{"compound": "amorphous InGaZnO4", "system": "O atom (neighbours Ga at 1.87 Å (which has 5 O), Zn at 1.91 Å (4 O), In at 2.10 Å (5 O); 2.56 Å from the defect) at interstitial H (charge -1; as H on metal; nearest metals Zn at 1.6 Å, In at 2.0 Å, Zn at 2.5 Å, Zn at 2.5 Å and Ga at 3.0 Å)", "method": "r2SCAN", "remark": "not checked against measurements; a learned potential made the glass; usually not the lowest form at this charge; without the cell's charged background, about 0.2 eV higher per unit of positive charge; with the core hole its sign may differ", "initial-state O 1s core-level shift (CLS) from the mean O binding energy in the defect-free film [eV]": -0.43, "initial-state contribution to the O 1s binding energy shift, referenced to the same atom with no defect present [eV]": -0.73}
{"compound": "alpha-quartz SiO2", "system": "oxygen vacancy complexed with a hafnium atom occupying a silicon lattice site (V_O–Hf_Si), net spin 0 μB at charge +2 and 1 μB at charge +1, in a metastable form at charge +2", "method": "r2SCAN", "remark": "one charge is never the lowest (negative U)", "generalized coordinate change ΔQ, charge states +2/+1 [amu^½ Å]": 10.54, "max. atomic displacement, +2/+1 [Å]": 1.16}